{"compound": "ordered Sc0.5In0.25Al0.25N", "space_group": "C2/m", "system": "under uniaxial strain of +0.8% in the [100] direction", "method": "PBE", "remark": "without LO-TO splitting", "highest Γ-point phonon frequency [cm^-1]": 633}
{"compound": "CoCu2Ni", "space_group": "Pmm2", "system": "under uniaxial strain of +1% in the [001] direction", "method": "PET-OMat-S (machine-learned potential)", "cell volume per atom [A^3/atom]": 11.3}
{"compound": "Ni2O3Pb", "space_group": "Cmmm", "method": "r2SCAN", "DOS within ~0.2 eV of EF [states/eV per atom]": 0.380, "electron spin polarization in an energy window around EF [%]": -31.67, "maximum local spin moment [μ_B]": 0.612}
{"compound": "MoS2", "system": "nanosheet, uniaxially strained in-plane by +0.8%, normal to a shortest lattice vector", "method": "PBEsol", "remark": "without LO-TO splitting", "highest Γ-point phonon frequency [cm^-1]": 471}
{"compound": "Ba2O6RuTa", "space_group": "Fm-3m", "method": "HSE06", "maximum local spin moment [μ_B]": 0.780}
{"compound": "MgLiF3", "space_group": "Pm-3m", "method": "r2SCAN", "computed minimum direct band gap [eV]": 7.474}
{"compound": "K6Si2O7", "space_group": "P21/c", "system": "+1.6% uniaxial strain along [010]", "method": "r2SCAN", "a [Å]": 6.409, "unit cell dimension b [Å]": 9.012, "cell length c [Å]": 10.80, "ρ [g/cm³]": 2.619, "avg. NN distance rNN [Å]": 2.059, "shortest Si nearest-neighbour distance [Å]": 1.625}
{"compound": "S6SnTaTi", "space_group": "P3m1", "system": "at a pressure of 4 GPa", "method": "PBE+D3(BJ)", "a [Å]": 3.408, "cell length c [Å]": 16.33, "ρ [g/cm³]": 5.457, "avg. NN distance rNN [Å]": 2.463, "average distance from the Ti site to its 6 nearest neighbors [Å]": 2.412}
{"compound": "Ag2O2Pb", "space_group": "C2/c", "system": "under biaxial strain of -4.5% in the (001) plane, other dimensions fixed", "method": "r2SCAN", "remark": "doubtful", "hole effective mass (harmonic mean over directions) [m₀]": 1.032}
{"compound": "hexagonal SeZn", "system": "under uniaxial strain of +1% in the [0001] direction", "method": "PW91", "computed electronic band gap [eV]": 1.31, "observed": "unstrained SeZn (wurtzite, P63mc): band gap = 2.83 eV"}
{"compound": "2H-SiC", "space_group": "P63mc", "system": "+2.4% biaxial strain in the (10-10) plane", "method": "MS2", "computed minimum direct band gap [eV]": 4.289, "observed": "unstrained SiC (3C, F-43m): smallest direct gap = 5.8 eV (X5v-X1c critical point transition, assigned with band calculation, reflectivity)"}
{"compound": "ordered Sn0.2Ge0.8", "space_group": "R3m", "method": "PW91", "remark": "doubtful: it includes the strain energy of another functional's geometry", "ΔEf [eV/atom]": 0.04}
{"compound": "Ag4Li2PbZn", "space_group": "R-3m", "system": "under biaxial strain of -2.4% in the (0001) plane", "method": "RPBE+D3+SOC", "DOS within ~0.2 eV of EF [states/eV per atom]": 0.282}
{"compound": "AgCuSn", "space_group": "I4/mmm", "method": "PBEsol", "cell volume per atom [A^3/atom]": 17.5}
{"compound": "WMoS2Se2", "space_group": "P-6m2", "system": "+3% biaxial strain in the (0001) plane", "method": "PET-OMat-S+D3(BJ) (machine-learned potential)", "cell volume per atom [A^3/atom]": 19.5}
{"compound": "ordered Ta1.5Nb1.5Sn", "space_group": "Pmm2", "method": "MACE-MPA-0 (machine-learned potential)", "cell volume per atom [A^3/atom]": 18.8}
{"compound": "MoN4Nb2Zr", "space_group": "Cm", "system": "under biaxial strain of +2% in the (100) plane", "method": "PBE", "cell volume per atom [A^3/atom]": 11.4}
{"compound": "ordered Ga0.5Al0.5N", "space_group": "P3m1", "system": "ε = +2% along [0001], all other strain components zero", "method": "PBEsol", "total energy per atom referenced to zero strain [meV per atom]": 4.974, "uniaxial stress σ (positive in tension) [GPa]": 7.424}
{"compound": "WMo2ReS8", "system": "sheet, -2.4% biaxial strain in its plane", "method": "PBE", "DOS within ~0.2 eV of EF [states/eV per atom]": 0.450, "total energy per atom referenced to zero strain [meV per atom]": 13.66, "avg. in-plane σ2D (tension > 0) [N/m]": -3.029}
{"compound": "ordered SnS1.5Se0.5", "space_group": "P3m1", "method": "optB86b-vdW", "remark": "doubtful: it includes the strain energy of another functional's geometry", "ΔEf [eV/atom]": -0.24}
{"compound": "Mo2Si4Ta3Zr3", "space_group": "Amm2", "system": "+3.6% [100]/[001] shear strain", "method": "PBE", "DOS within ~0.4 eV of EF [states/eV per atom]": 0.651}
{"compound": "Pb2SSe", "space_group": "R-3m", "system": "+4.5% biaxial strain in the (0001) plane", "method": "PET-MAD-S 1.6 (machine-learned potential)", "cell volume per atom [A^3/atom]": 29.2}
{"compound": "AlNbO4", "space_group": "Cmmm", "system": "under uniaxial strain of +1% in the [001] direction", "method": "SevenNet-l3i5 (machine-learned potential)", "cell volume per atom [A^3/atom]": 10.7}
{"compound": "vacancy-ordered double perovskite Cs2I6Sn", "system": "ε = +2% along [001], all other strain components zero", "method": "PBEsol", "remark": "without LO-TO splitting", "highest Γ-point phonon frequency [cm^-1]": 157}